DFT results

r²SCAN+rVV10 predicts that the band of the rock of CH3 bonded to N (mixed with the antisymmetric N-C stretch of CH3 bonded to N; the 3rd highest in wavenumber of 3 such; one mode per cell) at the reacting site after the step Zn-O-H* + Hf(NMe2)4 → Zn-O-Hf(NMe2)3* + HNMe2 (earlier: ZnMe2 binds at O-H and loses Me as CH4, then H2O replaces the grafted group's Me with OH, releasing CH4) on α-cristobalite SiO2(101) slab bearing 4.9 single silanols (≡Si-OH) per square nanometer of surface (in-plane cell area of 1.6 nm²) (remark: not checked against measurements; the product may have lower forms) has an infrared intensity (per cell, field normal to the surface) of 0.2 km/mol.
rev-vdW-DF2 gives the band of the antisymmetric deformation of GeH3 bonded to Sn (mixed with the antisymmetric deformation of GeH3 bonded to Si; 2 modes per cell) at the reacting site after the step Ge2H6(g) → GeH3* + GeH3* (at the two atoms of one dimer (bare Si and bare Sn)) on Si(001)-(2×1):H surface (termination intact outside the sites involved) (in-plane cell area of 2.4 nm²) (remark: not checked against measurements; the product may have lower forms) an infrared intensity (per cell, field normal to the surface) of 3.8 km/mol.